First-principles data

hawleyite (cadmium sulphide) was studied in HSEsol, where its θ_Debye equals 228 K. When CdS (wurtzite, P63mc) is measured, the Debye temperature is 219.32 K (from elastic constants).